DFT results

rhombohedral LiNCO (space group R-3, No. 148) / r2SCAN meta-GGA / volume: 13.1 Å³ per atom